{"formula": "Ni4Pd", "case": "(110) thin film, slab thickness ca. 9 Å, Miller indices {100} in the underlying cubic lattice, Au substitution at the outermost Pd positions", "xc": "DFT (PBEsol)", "theoretical VBM–CBM gap [eV]": 0.00}
{"formula": "Cs2UBr6", "sg": "Fm-3m", "xc": "hybrid DFT (HSE06)", "remark": "doubtful", "theoretical VBM–CBM gap [eV]": 0.00}
{"formula": "In3Rh2", "sg": "P-3m1, No. 164", "xc": "hybrid DFT (HSE06)", "theoretical VBM–CBM gap [eV]": 0.00}
{"formula": "strontium metatantalate (SrTa2O6)", "sg": "P-31m, No. 162", "case": "(11-20) surface, 10.6 Å thick film", "xc": "HSEsol+SOC", "theoretical VBM–CBM gap [eV]": 5.80, "lab value": "bulk SrTa2O6 (orthorhombic, Pnma): band gap = 4.4 eV"}
{"formula": "GaAuGeSe4", "sg": "C2, No. 5", "xc": "TM", "theoretical VBM–CBM gap [eV]": 0.98}
{"formula": "Nb3VB4", "sg": "Pc", "xc": "HSE12s", "theoretical VBM–CBM gap [eV]": 0.00}
{"formula": "(100) ordered In0.2Al0.8P0.2Sb0.8 surface", "sg": "I-4, No. 82", "case": "14.4 Å thick film", "xc": "DFT (r2SCAN)", "theoretical VBM–CBM gap [eV]": 0.68}
{"formula": "CrW2", "sg": "I4/mmm, No. 139", "xc": "hybrid DFT (HSE06)", "theoretical VBM–CBM gap [eV]": 0.00}